formula	symmetry	functional	net magnetization [μ_B/atom]
LuNiGe (lutetium nickel germanide)	Pnma, #62	r2SCAN meta-GGA	0.00